Simulation summary

| formula | system | theory | remark | result |
|---|---|---|---|---|
| Sc-doped Σ9 (221)[1-10] symmetric tilt grain boundary of fcc Cu | one solute atom per 0.77 nm² | PBEsol | only its sign in r2SCAN was checked against measurements | Rice-Wang ΔW_sep per solute, most favorable free-surface site on either side of the fracture (< 0 embrittling) -0.03 eV |
| interfacial Zn in the Ru(0001)/Ti-TiN(111) coincidence interface (Ti-terminated TiN) | one solute atom per 1.01 nm², matched at 16:13 surface cells, rotated by 13.9°, TiN strained by 0.3% and 0.3% | RPBE | the same calculation in r2SCAN missed its lab check; an idealized interface, with no sites tried inside the TiN; the conductor would break within itself first | Rice-Wang change in work of separation per solute atom, solute on the Ru fracture surface (negative if embrittling) -0.73 eV |
| boron at the (11-23)[1-100] symmetric tilt grain boundary in hcp ruthenium | one solute atom per 0.83 nm² | RPBE | only its sign in r2SCAN was checked against measurements | Rice-Wang ΔW_sep per solute, no solute migration to a better surface site after cleavage (< 0 embrittling) 0.21 eV |
| sigma-5 (310)[001] symmetric tilt grain boundary in fcc Rh with N impurity | one solute atom per 0.91 nm² | RPBE | only its sign in r2SCAN was checked against measurements | Rice-Wang ΔW_sep per solute, no solute migration to a better surface site after cleavage (< 0 embrittling) -1.07 eV |
| substitutional S on the Al site at the Σ3 (112)[1-10] symmetric tilt grain boundary of CsCl-type NiAl | one solute atom per 0.80 nm² | RPBE | not checked against measurements | Rice-Wang ΔW_sep per solute, most favorable free-surface site on either side of the fracture (< 0 embrittling) -2.18 eV |
| B at the Ru(0001)/O-terminated α-quartz SiO2(0001) coincidence interface | one solute atom per 0.82 nm², matched at 13:4 surface cells, rotated by 13.9°, SiO2 strained by -0.9% and -0.9% | r²SCAN | this method missed its lab check; an idealized interface, with no sites tried inside the SiO2; the fracture surfaces are metastable; the bare oxygen-rich face may have a lower form | Rice-Wang change in work of separation per solute atom, solute on the Ru fracture surface (negative if embrittling) 1.74 eV; change in work of separation per unit area (solute on the Ru fracture surface) 0.34 J m-2 |
| Sn at the Cu(111)/TaN(0001) coincidence interface with Ta-terminated WC-type TaN | one solute atom per 0.66 nm², matched at 4:3 surface cells, rotated by 30°, TaN strained by -0.6% and -0.6% | r²SCAN | this method missed its lab check; an idealized interface, with no sites tried inside the TaN; the host has moments that may be an artifact; the conductor would break within itself first | Rice-Wang change in work of separation per solute atom, solute on the Cu fracture surface (negative if embrittling) -1.41 eV; change in work of separation per unit area (solute on the Cu fracture surface) -0.34 J m-2 |
| interstitial N atom at the (011) twin interface of TiSi2 (C54) | one solute atom per 1.13 nm², with a the shortest axis and c the longest | r²SCAN | not checked against measurements; the fracture surfaces are metastable | Rice-Wang ΔW_sep per solute, most favorable free-surface site on either side of the fracture (< 0 embrittling) -2.37 eV; work of separation with solute minus that without, per area (solute at the most stable site of either fracture surface) -0.34 J m-2; surface segregation energy from an interstitial site in bulk TiSi2, solute at its most stable site on either fracture surface (negative if bound) -2.68 eV |
| Cl substituting for Al at the (112)[1-10] symmetric tilt grain boundary in θ-CuAl2 | one solute atom per 0.83 nm² | RPBE | not checked against measurements; the fracture surfaces are metastable | Rice-Wang ΔW_sep per solute, no solute migration to a better surface site after cleavage (< 0 embrittling) -2.16 eV |
| Cl substituting for Al at the coincidence interface of RuAl(110) with Ta-terminated WC-type TaN(0001) | one solute atom per 1.51 nm², matched at 6:10 surface cells, rotated by 24.7°, TaN strained by 1.6% and -0.5% | PBEsol | the same calculation in r2SCAN missed its lab check; an idealized interface, with no sites tried inside the TaN; the conductor would break within itself first | Rice-Wang change in work of separation per solute atom, solute on the TaN fracture surface (negative if embrittling) -2.78 eV |
| S substituting for Ni at the metastable form of the coincidence interface of Si-terminated NiSi2(111) with N-terminated TiN(111) | one solute atom per 0.88 nm², matched at 7:12 surface cells, rotated by 10.9°, TiN strained by -2.8% and -2.8% | r²SCAN | this method missed its lab check; an idealized interface, with no sites tried inside the TiN; the clean interface may be only metastable; the fracture surfaces are metastable; the conductor would break within itself first | Rice-Wang change in work of separation per solute atom, solute on the NiSi2 fracture surface (negative if embrittling) -2.18 eV; W_sep(segregated) − W_sep(clean) per unit area, solute on the NiSi2 fracture surface -0.40 J m-2 |
| Sb substituted for Si at the (211) twin boundary of C11b-type WSi2 | one solute atom per 0.85 nm² | PBEsol | not checked against measurements | Rice-Wang ΔW_sep per solute, no solute migration to a better surface site after cleavage (< 0 embrittling) -1.18 eV |
| S at the Cu/TiN coincidence phase boundary with (111) planes facing each other and N-terminated TiN | one solute atom per 0.66 nm², matched at 4:3 surface cells, rotated by 30°, TiN strained by -2.4% and -2.4% | r²SCAN | this method missed its lab check; an idealized interface, with no sites tried inside the TiN | Rice-Wang change in work of separation per solute atom, solute on the Cu fracture surface (negative if embrittling) -2.14 eV; change in work of separation per unit area (solute on the Cu fracture surface) -0.52 J m-2 |
| Mn at the coincidence interface of Rh(111) with Ti-terminated TiN(111) | one solute atom per 1.00 nm², matched at 16:13 surface cells, rotated by 13.9°, TiN strained by -0.4% and -0.4% | RPBE | the same calculation in r2SCAN missed its lab check; an idealized interface, with no sites tried inside the TiN; the conductor would break within itself first | Rice-Wang change in work of separation per solute atom, solute on the Rh fracture surface (negative if embrittling) -0.07 eV |
| P on the Al site at the coincidence interface between RuAl(110) and Ti-terminated TiN(111) | one solute atom per 1.64 nm², matched at 13:21 surface cells, rotated by 11.3°, TiN strained by 1.7% and -1.2% | PBEsol | the same calculation in r2SCAN missed its lab check; an idealized interface, with no sites tried inside the TiN; the conductor would break within itself first | Rice-Wang change in work of separation per solute atom, solute on the TiN fracture surface (negative if embrittling) 2.39 eV |
| B interstitial segregant at the (112)[1-10] symmetrical tilt grain boundary in C11b-type MoSi2 | one solute atom per 0.82 nm² | RPBE | not checked against measurements | Rice-Wang ΔW_sep per solute, most favorable free-surface site on either side of the fracture (< 0 embrittling) -0.54 eV |